Calculated properties

PBE+SOC run on zinc-blende Si0.5Ge0.5 finished: energy relative to the Imm2 phase = 6.40 meV atom⁻¹